## NiSr2Ge3 in Fmmm, No. 69, (0 1 0) face
RPBE results
adsorption energy of whole N2 in RPBE: -0.31 eV

## SnHf3N2 in P63/mmc, No. 194, (10-10) face
RPBE results
adsorption energy of whole N2 in RPBE: -0.65 eV

## HfTi4N4 in I4/m, (001) surface
RPBE results
adsorption energy of whole N2 in RPBE: -1.18 eV

## Zr2InC MAX phase in P63/mmc, (0001) surface
RPBE results
adsorption energy of whole N2 in RPBE: -2.09 eV